First-principles data

* isolated Na adatom on Cl-terminated Si(100)-(2×1) (one Cl per dimer atom): r2SCAN+rVV10 (remark: may depend on the cell and k-mesh) distance to the nearest Cl atom (at its lowest site) 2.74 Å, height above the clean surface's outermost atom (at its lowest site) -0.06 Å, Bader charge (at its lowest site) 0.90 e, magnitude of its Hirshfeld spin moment (at its lowest site) 0.00 μB